At the DFT-r2SCAN level, LiNbO3-type ZnGeO₃ in R3c, No. 161 shows a volume per atom of 9.5 Å3/atom.

At the DFT-PBEsol level, orthorhombic In₂Ga₂P₃Sb in Cmm2, No. 35 shows a ΔHf of -0.18 eV per atom.

According to DFT-PBEsol, rhombohedral InAl₃As₂Sb₂ in R3m, No. 160 has a CBM effective mass of 0.07 m_e.

At the DFT-HSE06 level, hexagonal Ag₃Cu₂In in P-6m2, No. 187 shows a calculated band gap of 0.00 eV.

According to PBEsol on HSE06 bands with spin–orbit coupling, wurtzite ZnO in P63mc (+0.8% biaxial strain in the (10-10) plane) has a μn (directional avg., T = 300 K) of 365.7 cm²/(V s), a directionally averaged electron mobility in the plane of the applied strain at T = 300 K of 355.8 cm²/(V s) and an out-of-plane electron mobility at 300 K under in-plane strain of 385.4 cm²/(V s). Measurements on unstrained ZnO (zincite, P63mc) find an electron mobility of 200 cm²/(V s) (lattice mobility).

According to PET-OMat-S+D3(BJ) (machine-learned potential), rhombohedral InAl₇As₅P₃ in R3m, No. 160 (remark: without LO-TO splitting) has a highest phonon wavenumber at q = 0 (without LO–TO splitting) of 450 cm^-1.

At the DFT-r2SCAN level, rhombohedral PdNiO₂ in R-3m, No. 166 (ε_biax = +0.5% in the (0001) plane) shows a DOS within ~0.2 eV of EF of 0.590 states/eV per atom, an avg. Fermi velocity vF of 3.073 10⁵ m/s, an E_strained − E_unstrained of 0.552 meV per atom and a mean biaxial stress (tension positive) of 1.608 GPa.

According to DFT-HSE06, tetragonal Cd₃SeTe₂ in P-4m2, No. 115 has a calculated band gap of 1.35 eV.

At the rVV10 level, cubic CO in P2₁3, No. 198 shows a calculated smallest valence-to-conduction band gap at the same k-point of 5.741 eV.

At the PET-MAD-S 1.6 (machine-learned potential) level, monoclinic TiMoSi₂ in C2/m, No. 12 shows an incompressibility of 156 GPa.

At the SCAN level, Sc3RuPt2 in P4/mmm shows a DOS within ~0.2 eV of EF of 0.314 states/eV per atom.

At the DFT-PBEsol level, tetragonal K₂NaNbSe₄ in I-42m, No. 121 shows a min. optical phonon freq. at Γ (imag. as negative) of 60.16 cm^-1, a mean clamped-ion dielectric constant of 5.264 and a mean long-wavelength refractive index of 2.294.